| Formula | Symmetry | Case | Method | Electron affinity χ [eV] |
|---|---|---|---|---|
| In2NP (110) surface | Pmc21 | t_film = 16.6 Å | hybrid DFT (HSE06) | 4.59 |